1. amorphous In-Ga-Zn-O (In:Ga:Zn = 2:3:1), O atom (of a hydroxyl; neighbours Ga at 1.91 Å (which has 4 O), In at 2.29 Å (6 O), In at 2.52 Å (4 O); H at 0.997 Å; 1.0 Å from the defect) at interstitial H (charge -1; as a hydroxyl; nearest metals Ga at 2.3 Å, Ga at 2.3 Å, Ga at 2.7 Å, In at 2.8 Å and In at 2.9 Å): r2SCAN ΔSCF (remark: a learned potential made the glass; metals trap two of the electrons, and in HSE06 such forms are almost never as stable as charge +1; without the cell's charged background, about 0.2 eV higher per unit of positive charge) core-level O 1s binding-energy shift (relative to its element's mean in the defect-free film) 1.77 eV
2. palladium (Pd) (Fm-3m), point defect Ar<sub>i</sub>, most stable, Ar replaces an Pd atom and kicks it out, 13 Pd around Ar, host Pd displaced off lattice sites: r2SCAN (remark: run without spin, though r2SCAN would give the crystal moments) vibrational energy ħω of Ar in the fixed host (lowest of three modes) 20 meV, vibrational energy ħω of Ar in the fixed host (middle of three modes) 22 meV, vibrational energy ħω of Ar in the fixed host (highest of three modes) 22 meV
3. the gas-phase oxidative addition Ru(CH2CHCH2)2 + CH3OH → RuH(CH2CHCH2)2(CH3O): ωB97X-D3(BJ) reaction entropy at 298 K and 1 bar -172.4 J/(mol K), zero-point contribution to the reaction enthalpy 6.1 kJ/mol
4. an O vacancy near the interface of SiO2 on Si0.5Ge0.5(001) strained to Si, 0.9 Å into the Si0.5Ge0.5 from interface 1, total charge 0, reaction: Si-Si + HF → Si-F + H-Si: RPBE (remark: one path at one site in one model; the reactants have a lower arrangement; not checked against measurements) energy of the initial state relative to the neutral site alone and HF in the gas 0.48 eV
5. palladium monosilicide (PdSi) (Pnma), freestanding [010]-oriented nanowire, 0.87 nm in diameter,, 14 atoms per unit cell, composition Pd<sub>7</sub>Si<sub>7</sub>: r2SCAN share of the bulk's bonds lost in the ideal cut (bonds of up to 2.93 Å) 30 %, share of undercoordinated atoms in the ideal cut 79 %
6. a shorted capacitor of polar (Pca21) HfO2 (001) between Mo-ended MoN(0001) electrodes, 8 cation planes thick, NiAs-type MoN strained to fit the film, abrupt single-domain model, polarization counted from cubic fluorite: r2SCAN+rVV10 (remark: this method missed its lab check; the electrode is strained by up to 5.7%; includes any change in the interface's bonding) change in the electron barrier on polarization switching (pointing away from the electrode minus toward it) -0.63 eV, effective screening length -0.046 Å
7. 5-coordinated surface site of ScF<sub>3</sub> (100), reaction Sc* + 3 F* + 3 Htfac(g) → Sc vacancy + Sc(tfac)3(g) + 3 HF(g) (tfac = trifluoroacetylacetonate) at a top Sc atom (originally bonded to 5 F), 1.62 nm² surface cell: HSE06-D3(BJ)//r2SCAN+rVV10 (remark: r2SCAN+rVV10 missed its lab check on which materials etch; includes a rearrangement of the surface; the vacancy's form may be peculiar to r2SCAN+rVV10) overall reaction energy per atom removed 4.35 eV
8. P in place of one Si atom 0.4 Å below the Sc-terminated ScSi(010) surface, axes c < a < b: r2SCAN+rVV10 on rescaled rev-vdW-DF2 geometries (remark: the same calculation in rev-vdW-DF2 missed its lab check on pure metals; reference state: run without spin, though it may be magnetic) segregation energy (from the like site 5.4 Å deep, negative if this site is favored) 0.14 eV